Relaxed structures from a DFT study of the aqueous cleavage of the Si-O bond of Si(CH3)(OH)2-OSiH3 (a cluster model of a low-k organosilicate) by F⁻; 6 further explicit waters

They can include metastable forms and fragments. Learned potentials proposed many of the starting structures.

The reactants' complex (1 C, 1 F, 20 H, 9 O and 2 Si atoms, charge -1, singlet), relaxed in B3LYP-D4 in a continuum of water:
33
pbc="F F F"
C -2.893 -1.074 -1.35
Si -1.518 -0.078 -0.631
O -0.144 -0.466 -1.435
O -1.336 -0.332 0.991
O -1.826 1.525 -0.781
Si -2.506 2.899 -0.195
F 2.173 0.327 -0.682
O 2.193 -0.316 1.923
O 0.845 -3.092 -0.999
O 0.154 1.657 2.334
O 1.492 2.732 0.141
O 3.389 -1.954 -1.209
O 0.324 -2.34 1.652
H -2.699 -2.152 -1.225
H -3.007 -0.869 -2.427
H -3.845 -0.836 -0.851
H 0.748 -0.117 -1.131
H -0.796 -1.126 1.267
H -1.496 3.984 -0.218
H -3.653 3.28 -1.055
H -2.982 2.694 1.194
H 2.248 -0.099 0.961
H 1.568 0.361 2.263
H 0.384 -2.274 -1.279
H 1.794 -2.838 -1.07
H 0.565 2.128 1.572
H -0.447 1.004 1.916
H 1.77 1.859 -0.241
H 0.931 3.139 -0.535
H 3.98 -2.142 -0.465
H 3.001 -1.062 -1.011
H 1.063 -1.702 1.812
H 0.525 -2.721 0.764

The products' complex (1 C, 1 F, 20 H, 9 O and 2 Si atoms, charge -1, singlet), relaxed in B3LYP-D4 in a continuum of water:
33
pbc="F F F"
C 3 0.403 -1.638
Si 1.24 0.926 -1.643
O 0.228 -0.344 -1.683
O 0.937 1.939 -0.392
O -2.181 -0.049 -1.003
Si -3.437 -0.163 -2.012
F 0.978 1.791 -3.005
O -1.547 2.041 0.481
O -1.686 -1.595 1.128
O -1.006 0.443 2.743
O 1.652 0.97 2.173
O 2.725 -1.492 1.724
O 0.745 -2.488 0.051
H 3.225 -0.217 -2.521
H 3.667 1.279 -1.649
H 3.221 -0.188 -0.736
H -0.779 -0.224 -1.44
H -0.014 2.048 -0.072
H -3.014 -0.157 -3.446
H -4.4 0.968 -1.847
H -4.223 -1.419 -1.808
H -1.445 1.636 1.368
H -1.887 1.285 -0.085
H -1.949 -1.047 0.336
H -0.835 -2.003 0.846
H -1.423 0.372 3.614
H -1.278 -0.371 2.231
H 0.731 0.781 2.47
H 1.529 1.359 1.281
H 2.755 -1.948 2.578
H 2.36 -0.59 1.926
H 0.647 -1.776 -0.618
H 1.464 -2.17 0.648

An intermediate (1 C, 1 F, 20 H, 9 O and 2 Si atoms, charge -1, singlet), relaxed in B3LYP-D4 in a continuum of water:
33
pbc="F F F"
C 1.054 0.742 -2.865
Si 0.303 0.162 -1.247
O -0.051 -1.489 -1.043
O -0.129 1.312 -0.089
O 1.889 -0.125 -0.433
Si 3.43 0.375 -0.59
F -1.354 0.314 -1.867
O 1.513 1.856 2.154
O -2.248 -2.549 0.185
O -3.658 -0.235 -0.626
O -2.35 1.133 1.48
O -1.339 -1.261 2.502
O 1.393 -0.9 2.214
H 1.675 1.639 -2.701
H 0.302 0.989 -3.627
H 1.718 -0.036 -3.277
H 0.709 -1.963 -0.674
H 0.549 1.508 0.592
H 3.533 1.853 -0.737
H 4.097 -0.238 -1.771
H 4.191 -0.022 0.623
H 0.932 2.274 2.807
H 1.487 0.892 2.368
H -2.939 -1.898 -0.053
H -1.457 -2.211 -0.303
H -4.427 -0.062 -1.189
H -2.866 -0.008 -1.168
H -3.012 0.74 0.876
H -1.561 1.251 0.892
H -1.704 -0.376 2.262
H -1.659 -1.83 1.763
H 1.555 -0.769 1.253
H 0.421 -1.067 2.292
